Simulation summary

| compound | space group | system | theory | remark | result |
|---|---|---|---|---|---|
| K$_3$P (potassium phosphide) | P6$_3$/mmc | +3.6% biaxial strain in the (0001) plane | r2SCAN | - | strain perpendicular to the (0001) plane -0.877 % |
| BaY | P-3m1 | - | PBEsol | - | density of electronic states g(E) within roughly 0.2 eV on either side of the Fermi level 1.458 states/eV per atom; direction-averaged Drude plasma frequency 2.486 eV; in-plane Drude plasma frequency 2.517 eV; free-carrier plasma energy in the c direction 2.422 eV; direction-averaged resistivity scaling figure of merit (ρ$_{0λ}$) 21.65 10⁻¹⁶ Ω m²; ρλ figure of merit for basal-plane transport 22.03 10⁻¹⁶ Ω m² |
| Au2Al2S2TeSe | P1 | - | r2SCAN | - | static k value 8.8 |
| SrIrNi | Imma | - | vdW-DF3-opt1 | - | density of electronic states g(E) within roughly 0.2 eV on either side of the Fermi level 0.739 states/eV per atom |
| LiMg2Hf3Ir6 | Immm | - | r2SCAN | - | density of electronic states g(E) within roughly 0.4 eV on either side of the Fermi level 0.281 states/eV per atom |
| RhTeS2 | C2/m | +2.4% biaxial strain in the (001) plane | N12 | - | density of electronic states g(E) within roughly 0.2 eV on either side of the Fermi level 0.335 states/eV per atom; average v$_F$ 5.453 10⁵ m/s; E(ε) − E(0) 11.33 meV per atom; mean in-plane stress σ$_∥$ (positive = tensile) 3.791 GPa |
| CsAuHgTe2 | Cmme | - | HSE06 | - | volume per atom 39.0 Å³ per atom |
| NaBiTi$_2$O$_6$ (sodium bismuth titanate) | R3 | - | r2SCAN | - | volume per atom 11.8 Å³ per atom |
| ZrTiTa4Mo6 | C2/m | at 7.5 GPa | EAM (force field) | without LO-TO splitting | top zone-centre optical mode 291 cm-1 |
| ordered Ba$_{0.5}$Ca$_{0.5}$Ge$_2$O$_5$ | P1 | - | PBEsol | - | static k value 13.0 |
| Hg2Zn3Se4Te | R3m | +0.5% biaxial strain in the (0001) plane | PBEsol | - | lowest zone-centre optic mode frequency (negative when imaginary) 19.34 cm-1 |
| ordered Mg$_{0.5}$Cd$_{0.5}$SnPAs | P1 | -1.5% uniaxial strain along [100] | HSE06 | - | cell length a 5.928 Å; lattice constant b 6.049 Å; unit cell dimension c 7.242 Å; mass per unit volume 4.599 g/cm³; mean nearest-neighbor separation 2.551 Å; shortest Cd nearest-neighbour distance 2.573 Å |
| Cd$_2$MgO$_6$W | R3 | - | AM05 | doubtful: it includes the strain energy of another functional's geometry | enthalpy of formation -1.89 eV/atom |
| Mn$_5$Pt | Cmmm | - | PBEsol | doubtful | longitudinal acoustic velocity (polycrystalline average) 5.713 km s⁻¹; transverse wave speed c$_T$ in a polycrystalline solid 3.482 km s⁻¹; Debye characteristic temperature from elastic data 503.4 K |
| δ′-NbN | P63/mmc | -0.75% uniaxial strain along [1-100] | PBEsol | without LO-TO splitting | top zone-centre optical mode 664 cm-1 |
| Au$_4$Cd$_3$GaMg$_4$ | P$\bar{4}$3m | - | TM | - | volume per atom 21.3 Å³ per atom |